Calculated properties

Formula; Space group; System; Theory; Remark; Energy relative to the P-3m1 ordering with 33% unlike pairs [meV atom⁻¹]
Ba3OS2; P-3m1, #164; P3m1 order with 17% unlike pairs; HSE; -; -1.091
Ba2PbS3; P-3m1; P3m1 order with 33% unlike pairs; HSE; -; -0.008
Sn3SeTe2; P-3m1, #164; P3m1 order with 17% unlike pairs; r2SCAN0; doubtful: it includes the strain energy of another functional's geometry; -0.388
Sr2MgTe3; P-3m1, #164; P-3m1 order with 17% unlike pairs; DFT-LDA; doubtful: it includes the strain energy of another functional's geometry; 3.955